First-principles data

formula  space group  theory  formation enthalpy [eV atom⁻¹]  measured
NbSeS2  P-1  r²SCAN+rVV10  -0.8  -
WPO4N  Pmc2_1  r²SCAN  -1.8  -
SnWO4  P213  r²SCAN  -2.0  SnWO4 (phase not stated): formation enthalpy = -1163 kJ/mol (298 K)
Pd2LaSrH4  P4/mmm  r²SCAN  -0.6  -
Lu3B2N4  Immm  r²SCAN  -1.6  -
CuRb2HCl6  I4/mmm  r²SCAN+rVV10  -1.3  -
Tl3TeO3F  R3  r²SCAN+rVV10  -1.2  -
CuRaTeF  P4/nmm  GGA-PBEsol  -1.9  -